1. ScGe2SbTe5 (P3m1, no. 156), -0.5% biaxial strain in the (0001) plane: rev-vdW-DF2 (remark: doubtful) electron band mass 0.25 m0
2. InGa3Al2N6 (indium gallium aluminum nitride) (R3, no. 146), +1.5% biaxial strain in the (0001) plane: DFT (PBEsol) electron band mass 0.19 m0